Calculated properties

polar orthorhombic (Pca21) ZrO2 with Si on 3.12% of the cation sites and Sn on 3.12% of the cation sites, stress-free, one quasi-random Zr30SiSnO64 cell by HSE06 on r2SCAN+rVV10 geometries (remark: not checked against measurements) -> theoretical band gap (counting any defect levels) 5.38 eV
pristine m-ZrO2(-111), ordered monolayer of the amine C6H7N (R-NH2 → RNH2*, R = phenyl) by BEEF-vdW on rev-vdW-DF2 geometries (remark: this kind of calculation missed its lab check) -> grafting density σ with the lower energy per molecule (tested at 2.25 and 4.51) 2.25 molecules/nm²